Calculated properties

compound & system & theory & remark & result \\
\hline
clean (111) surface of copper & reaction HfCl4 → HfCl3* + Cl* at a full inhibitor layer of pinacolborane (bound by HBpin → BC6H12O2* + ½ H2; 2.7 per nm²), less one molecule per cell,, 1.48 nm² supercell, gas pressure 10 Pa & transition-state theory on optB88-vdW//r2SCAN+rVV10 & not checked against measurements; an unconfirmed saddle; the inhibitors move aside, over an unknown barrier; the product can fall back, so it assumes a further step that takes 1 s; with estimated vibrations & log10(net TOF / s⁻¹) at 150 °C, without competing reactions 3.0; log10(net TOF / s⁻¹) at 250 °C, without competing reactions 1.9; log10(net TOF / s⁻¹) at 350 °C, without competing reactions -0.3 \\
clean (110) surface of tungsten & reaction [C4H9S]* + HfCp2Cl2 → Cl* + [C4H9S]Hf(C5H5)2Cl (HfCp2Cl2 = dichlorobis(cyclopentadienyl)hafnium) at a full inhibitor layer of butanethiol (bound by BuSH → C4H9S* + ½ H2; 6.1 per nm²), less one molecule per cell,, 1.48 nm² supercell, gas pressure 10 Pa & transition-state theory on optB88-vdW//r2SCAN+rVV10 & not checked against measurements; from a constrained structure, not a true saddle; the final products' energy is unknown; the reference layer relaxed to a lower form; with estimated vibrations & log10(net TOF / s⁻¹) at 150 °C, without competing reactions -53.7; log10(net TOF / s⁻¹) at 250 °C, without competing reactions -43.8; log10(net TOF / s⁻¹) at 350 °C, without competing reactions -37.0 \\
amorphous SiO2 with 4.1 OH per nm² & reaction O-H* + CoCp(CO)2 → O-Co(CO)2* + CpH (CoCp(CO)2 = dicarbonyl(cyclopentadienyl)cobalt) at a full inhibitor layer of bis(dimethylamino)dimethylsilane (bound by SiMe2(NMe2)2 + H* → SiC4H12N* + C2H7N; 2.1 per nm²), less one molecule per cell,, 1.45 nm² cell, gas at 10 Pa & transition-state theory on HSE06-D3(BJ)//r2SCAN+rVV10 & not checked against measurements; one patch of a glass that a learned potential made; the reference layer relaxed to a lower form; the slab has a lower form; with estimated vibrations & log10(net TOF / s⁻¹) at 150 °C, without competing reactions -19.0; log10(net TOF / s⁻¹) at 250 °C, without competing reactions -15.5; log10(net TOF / s⁻¹) at 350 °C, without competing reactions -13.0 \\
clean distorted cubic-phase TaN(100) & reaction MoO2Cl2 → MoO2Cl* + Cl* at a full inhibitor layer of bis(dimethylamino)dimethylsilane (bound by SiMe2(NMe2)2 → SiC4H12N* + C2H6N*; 1.3 per nm²), less one molecule per cell,, 1.54 nm² supercell, gas pressure 10 Pa & transition-state theory on rev-vdW-DF2//r2SCAN+rVV10 & not checked against measurements; its electronic state is in doubt; other bonds change too; the ideal slab's distortion is peculiar to this cell; with estimated vibrations & log10(net TOF / s⁻¹) at 250 °C, without competing reactions 3.3; log10(net TOF / s⁻¹) at 400 °C, without competing reactions 2.8; log10(net TOF / s⁻¹) at 550 °C, without competing reactions 2.5 \\
amorphous HfO$_{2}$ surface with an OH density of 6.7 nm⁻² & reaction HfCl4 → HfCl3* + Cl* at a full inhibitor layer of HCOOH (bound by HCOOH + OH* → CHO2* + H2O; 6.7 per nm²), 1.19 nm² supercell, gas pressure 10 Pa & transition-state theory on rev-vdW-DF2//r2SCAN+rVV10 & not checked against measurements; from a constrained structure, not a true saddle; one patch of a glass that a learned potential made; other bonds change too; the product can fall back, so it assumes a further step that takes 1 s; with estimated vibrations & log10(net TOF / s⁻¹) at 150 °C, without competing reactions -21.1; log10(net TOF / s⁻¹) at 250 °C, without competing reactions -19.7; log10(net TOF / s⁻¹) at 350 °C, without competing reactions -18.7 \\
hydroxylated wurtzite ZnO(0001), with 5.6 bridging OH per nm² & reaction O-[C3H9Si]* + Hf(NMe2)4 → O-Hf(NMe2)3* + [C3H9Si]NMe2 (Hf(NMe2)4 = tetrakis(dimethylamido)hafnium) at a full inhibitor layer of (dimethylamino)trimethylsilane (bound by SiMe3(NMe2) + H* → SiC3H9* + C2H7N; 2.8 per nm²), 1.44 nm² cell, gas at 10 Pa & transition-state theory on r2SCAN+rVV10 & not checked against measurements; a higher saddle may lie on the way; from a constrained structure, not a true saddle; the polar slab has an unscreened field; the separated products may be too high; with estimated vibrations & log10(net TOF / s⁻¹) at 150 °C, without competing reactions -36.3; log10(net TOF / s⁻¹) at 250 °C, without competing reactions -30.8; log10(net TOF / s⁻¹) at 350 °C, without competing reactions -27.1 \\
clean (110) surface of molybdenum & reaction MoO2Cl2 → MoOCl2* + O* at a full inhibitor layer of butanethiol (bound by BuSH → C4H9S* + ½ H2; 5.9 per nm²), less one molecule per cell,, 1.54 nm² supercell, gas pressure 10 Pa & transition-state theory on rev-vdW-DF2//r2SCAN+rVV10 & not checked against measurements; from a constrained structure, not a true saddle; its electronic state is in doubt; the adsorbed precursor is ionized, so this holds only at about one per cell; the top may be a constrained point on the way into the layer; with estimated vibrations & log10(net TOF / s⁻¹) at 250 °C, without competing reactions 3.6; log10(net TOF / s⁻¹) at 400 °C, without competing reactions 2.8; log10(net TOF / s⁻¹) at 550 °C, without competing reactions 2.3 \\
clean TiN(100) & reaction C5H9O2* + H2 → tBuCOOH + H* at a full inhibitor layer of pivalic acid (bound by tBuCOOH → C5H9O2* + ½ H2; 3.9 per nm²), 1.78 nm² supercell, gas pressure 10 Pa & transition-state theory on optB88-vdW//r2SCAN+rVV10 & r2SCAN+rVV10 missed its lab check on layers' densities and losses; a higher saddle may lie on the way; the loss may only thin the layer; the reference surface relaxed to a lower form & log10(net TOF / s⁻¹) at 150 °C, without competing reactions -19.5; log10(net TOF / s⁻¹) at 250 °C, without competing reactions -15.2; log10(net TOF / s⁻¹) at 350 °C, without competing reactions -12.3; log10(net TOF / s⁻¹) at 450 °C, without competing reactions -10.2 \\